formula; space group; functional; remark; highest Γ-point phonon frequency [cm⁻¹]
MgFePd6; P4/mmm; DFT-PBEsol; without LO-TO splitting; 269